Calculated properties

DFT (r2SCAN) run on PdCr3 (Pm-3n) (remark: doubtful: the cells may be in different spin or electronic states, so their differences needn't come from the stated change) finished: volume per atom = 12.3 Å³ per atom
hybrid DFT (HSE06) run on Rh2AgSc3Ge3 (Amm2) finished: volume per atom = 17.0 Å³ per atom
DFT-PBEsol run on YSc3GeBiTe2 (Pm) finished: volume per atom = 25.0 Å³ per atom
DFT (r2SCAN) run on SnIn3Ag4Au2 (Amm2) finished: volume per atom = 20.2 Å³ per atom
rVV10 run on hafnium tungstate (P-3m1) (remark: doubtful: it relaxed to a cell whose proportions differ from the given one's by over 8%) finished: volume per atom = 16.1 Å³ per atom
SevenNet-0 (machine-learned potential) run on Sc2SiSe (Cmcm) finished: volume per atom = 19.6 Å³ per atom
DFT-PBEsol run on ordered Cd0.4Hg0.6S0.4Te0.6 (Cm) finished: volume per atom = 30.5 Å³ per atom
r2SCAN+rVV10 run on Sn3GeSe4 (Cmc21) finished: volume per atom = 26.4 Å³ per atom